Task: estimate the LDA result for ScHfP₂ (I4₁/amd).
Answer: density of states within about 0.2 eV of the Fermi level 0.341 states/eV per atom

Q: What does GAM give for RhPd₄ (R3̄m)?
A: The density of states within about 0.2 eV of the Fermi level is 2.096 states/eV per atom.

Task: estimate the LDA result for Zr₂RhNi₆ (001) (C2/m) (slab thickness = 18.0 Å).
Answer: density of states within about 0.2 eV of the Fermi level 1.128 states/eV per atom

Q: What does r²SCAN give for Ba₂PdGa₂ (C2/m)?
A: The density of states within about 0.2 eV of the Fermi level is 0.686 states/eV per atom.

Q: What does HSE give for the (001) surface of WMo2Si6 (Fmmm) (13.6 Å film)?
A: The density of states within about 0.2 eV of the Fermi level is 0.188 states/eV per atom.

Task: estimate the r2SCAN+D3(BJ)+SOC result for NbIrIn (P6̄2m).
Answer: density of states within about 0.2 eV of the Fermi level 0.413 states/eV per atom

Q: What does GGA-PBEsol give for RhNi2Te6 (P-31m)?
A: The density of states within about 0.2 eV of the Fermi level is 0.425 states/eV per atom, the shear modulus (Hill average) is 28.81 GPa, the Young's modulus (Hill average) is 75.08 GPa, the elastic constant C11 is 131.1 GPa, the elastic constant C12 is 56.44 GPa and the elastic constant C13 is 39.30 GPa.

Q: What does r²SCAN give for Sr₂RhGa (112̄0) (R3m) (slab thickness = 4.3 Å) (remark: doubtful)?
A: The density of states within about 0.2 eV of the Fermi level is 0.664 states/eV per atom.

Task: estimate the LDA result for La4Ag3Cu (P4/mmm).
Answer: density of states within about 0.2 eV of the Fermi level 1.141 states/eV per atom

Task: estimate the EV93 result for B2 OsAl (110) (slab thickness = 8.5 Å).
Answer: density of states within about 0.2 eV of the Fermi level 0.867 states/eV per atom

Task: estimate the GGA-PBEsol result for Ti₂TaCu₆ (112̄0) (P6/mmm) (slab thickness = 10.9 Å).
Answer: density of states within about 0.2 eV of the Fermi level 0.758 states/eV per atom

Q: What does LDA give for CaZn₂GaAl (I4̄m2)?
A: The density of states within about 0.2 eV of the Fermi level is 0.345 states/eV per atom.

Q: What does r²SCAN give for PdCuAl₂ (110) (Fm3̄m) (slab thickness = 8.5 Å) (remark: doubtful)?
A: The density of states within about 0.2 eV of the Fermi level is 0.380 states/eV per atom.

Q: What does HSE give for the (001) surface of HfCoGe (Pnma) (7.1 Å film)?
A: The density of states within about 0.2 eV of the Fermi level is 0.396 states/eV per atom.

Task: estimate the GGA-PBEsol result for Zr₂Pd₃NiAl₂ (112̄0) (P3m1) (slab thickness = 6.3 Å).
Answer: density of states within about 0.2 eV of the Fermi level 0.900 states/eV per atom

Q: What does GGA-PBEsol give for a (112̄0)-cut slab of TbB₂ (ca. 8 Å thick, outermost terbium exchanged for lutetium)?
A: The density of states within about 0.2 eV of the Fermi level is 1.224 states/eV per atom, the spin polarisation near the Fermi level is -72.61 % and the largest spin moment on one atom is 6.053 μB.